First-principles data

Compound	System	Functional	Remark	Result
CH3CH* dissociation to CH3C* + H* over the hexagonal MoSi2(10-11) surface with Si termination	-	optB88-vdW//rev-vdW-DF2	not checked against measurements	ΔE_rxn (species adsorbed separately) 0.25 eV
an isolated pair of neutral Sc and Ag atoms	lowest electronic state found, classical scattering by the repulsive part of the potential, by centre-of-mass energy	scalar-relativistic MP2	not checked against measurements	momentum-transport cross section for collisions at 100 eV 4.03 Å²; momentum-transport cross section for collisions at 300 eV 2.49 Å²; momentum-transport cross section for collisions at 1000 eV 1.37 Å²; momentum-transport cross section for collisions at 3000 eV 0.698 Å²
Al-doped HfO2/SiO2 on Si(001)	model's 2 O atoms bonded to two Hf and one Si in the amorphous SiO2 on the channel's lower face in a stack	PBEsol on HSE06 geometries	atoms' shifts narrowly missed their lab check; one small model of the interface; includes this model's interface dipole	mean ΔEB(O 1s) (initial state, relative to mean EB inside amorphous SiO2 on the channel top surface) 0.31 eV; minimum initial-state O 1s core-level shift relative to the mean binding energy inside the amorphous SiO2 on the top surface of the channel 0.19 eV; maximum initial-state (IS) O 1s core-level binding-energy shift, with zero at the mean line inside the a-SiO2 film on the top surface of the channel 0.43 eV
substitutional chlorine impurity (Cl_O) in amorphous In-Ga-Zn-O of composition In:Ga:Zn = 5:1:6	O site, d(Zn–O) = 1.90, 1.93 Å and d(In–O) = 2.09 Å in the defect-free cell	DFT-r2SCAN	a learned potential made the glass; not checked against measurements; one site in one model; the ion has left its site, so it's more like an interstitial near a neutral vacancy; includes a lasting rearrangement of the glass; in a larger cell the conduction band may take its electrons	E_CBM - E(+/-) -1.33 eV
the gas-phase dissociation SiMe3(nBu) → SiMe2(nBu) + CH3	-	r²SCAN-D4//ωB97X-D3(BJ)	not checked against measurements	bond cleavage energy at 0 K 3.63 eV
anatase TiO2 (101) surface without adsorbates	etch step Br2(g) → Br (on 1 O) + Br (on 1 Ti) (Br2 breaking its Br-Br bond), 1.16 nm² surface cell	r²SCAN+rVV10	charges from the smooth valence density	summed Bader partial charge of the atoms supplied by the gas (transition state) -0.16 e; net Bader charge on the atoms originating from the gas, with the products adsorbed -0.14 e
N dopant at the O site of amorphous In-Ga-O with cation ratio In:Ga = 1:1	O site originally coordinated by Ga (1.83 Å) and two In (2.09 and 2.10 Å)	DFT-r2SCAN	a learned potential made the glass; not checked against measurements, and a related check on crystals missed; a single hole may be bound too weakly; one site in one model; includes a lasting rearrangement of the glass; the holes would rather be in the valence band	effective correlation energy U_eff 1.45 eV
InGaZnO4 (amorphous, low density, 5.24 g/cm³)	O vacancy holding one H (charge 0; as H on metal; the missing O was bonded to 1 In and 2 Zn; nearest metals Zn at 1.8 Å, In at 1.9 Å, Zn at 2.1 Å, Zn at 2.5 Å and Zn at 3.2 Å)	DFT-r2SCAN	not checked against measurements; a learned potential made the glass; this form is never the stable one in HSE06	rms EPR linewidth ΔB_rms (whole pattern, In, Ga and H hyperfine structure) 97.8 mT; standard deviation σ of the entire In, Ga and H hyperfine pattern in ESR after removing the nucleus with the largest contribution 11.9 mT; effective fraction of the ~170-atom cell over which the spin is delocalised (participation ratio) 0.056